- monoclinic Pb7STe6 (C2/m): MS0 (remark: doubtful: it includes the strain energy of another functional's geometry) formation enthalpy -0.4 eV atom⁻¹